DFT results

When the reaction O-H* + HfCp(NMe2)3 → O-Hf(C5H5)(NMe2)2* + HNMe2 (HfCp(NMe2)3 = (cyclopentadienyl)tris(dimethylamido)hafnium) at a full inhibitor layer of 1,2,4-triazole (bound by triazole + OH* → C2H2N3* + H2O; 4.2 per nm²) on OH-terminated amorphous HfO2 (6.7 OH nm⁻²) (1.19 nm² cell) is calculated with HSE06-D3(BJ)//r²SCAN+rVV10 (remark: not checked against measurements; a surface atom is drawn up, over an unknown barrier; one patch of a glass that a learned potential made), the E(adsorbed products) − E(separated reactants) is -0.44 eV and the reaction energy from the separated reactants to the separated products is 0.10 eV.
We ran transition-state theory on rev-vdW-DF2//r²SCAN+rVV10 on the reaction Ta(NtBu)(NMe2)3 → C10H26N4Ta* + H* (by C-H scission; Ta(NtBu)(NMe2)3 = (tert-butylimido)tris(dimethylamido)tantalum) at a full inhibitor layer of aniline (bound by aniline → C6H6N* + ½ H2; 2.7 per nm²), less one molecule per cell, on clean W(110) (1.48 nm² cell, gas at 10 Pa) (remark: not checked against measurements; its electronic state is in doubt; with estimated vibrations) and found that its Arrhenius activation energy referenced to the adsorbed state at 250 °C is 0.46 eV and its log10[k(250 °C)/s⁻¹] for the adsorbed precursor state reacting is 4.7.
We ran optB88-vdW//r²SCAN+rVV10 on the reaction AlH3(NMe3) → AlH3* + NMe3* (AlH3(NMe3) = trihydrido(trimethylamine)aluminium) on pristine (100) surface of TiN (1.16 nm² cell) (remark: not checked against measurements) and found that its E(adsorbed products) − E(separated reactants) is -2.19 eV.
We ran r²SCAN+rVV10 on the reaction Ru(tmm)(CO)3 → C7H5O3Ru* + H* (by C-H scission, and then H2O leaves to the gas; Ru(tmm)(CO)3 = tricarbonyl(trimethylenemethane)ruthenium) at a full inhibitor layer of ethanol (bound by EtOH + OH* → C2H5O* + H2O; 5.7 per nm²), less one molecule per cell, on wurtzite CoO(0001) with 5.7 bridging OH per nm² (a model of cobalt's native oxide) (1.40 nm² cell) (remark: not checked against measurements; other bonds change too; the inhibitors move aside, over an unknown barrier) and found that its E(adsorbed products) − E(separated reactants) is 0.69 eV and its reaction energy from the separated reactants to the separated products is 2.01 eV.
When (cyclopentadienyl)tris(dimethylamido)hafnium adsorbed on a full inhibitor layer of 1-octanethiol (bound by OctSH → C8H17S* + ½ H2; 5.7 per nm²) on clean Ru(0001) (1.57 nm² cell) is calculated with r²SCAN+rVV10, the smallest separation between an Hf atom of the molecule and an H atom of an inhibitor is 3.40 Å, the height of the precursor Hf atom above the topmost heavy atom of the undisturbed layer is 3.9 Å and the net molecular charge in the adsorbed state (Bader partitioning) is 0.01 e.
When the reaction O-H* + SiHCl3 → O-SiHCl2* + HCl on OH-terminated amorphous Al2O3 (7.2 OH nm⁻²) (1.11 nm² cell) is calculated with rev-vdW-DF2//r²SCAN+rVV10 (remark: r2SCAN+rVV10 missed its lab check on barriers; a lower path may exist; an adduct forms first, over the path's highest saddle; one patch of a glass that a learned potential made; other bonds change too; the slab has a lower form), the transition-state energy (relative to the separated reactants, after an earlier step) is -0.69 eV.
We ran r²SCAN+rVV10 on tricarbonyl(trimethylenemethane)ruthenium adsorbed on Cl-covered Cu(100) (θ = 0.5 ML, fourfold hollow, c(2×2)) (1.01 nm² cell) (remark: not checked against measurements) and found that its ΔE_ads for the molecularly adsorbed state (negative = stable) is -0.47 eV.
When the reaction Ru(C6H6)* + H2 → RuH(C6H6·H)* on hydroxylated monoclinic ZrO2(-111), with 4.5 bridging OH per nm², carrying the product of Ru(C6H6)(chd) → Ru(C6H6)* + chd (1.33 nm² cell, gas at 10 Pa) is calculated with transition-state theory on HSE06-D3(BJ)//r²SCAN+rVV10 (remark: not checked against measurements; a lower path may exist; with estimated vibrations), the Arrhenius activation energy referenced to the adsorbed state at 250 °C is 0.41 eV, the log10[k(250 °C)/s⁻¹] for the adsorbed precursor state reacting is 7.9 and the log10 of the forward turnover frequency in s⁻¹ at 250 °C, neglecting the reverse reaction is -0.1.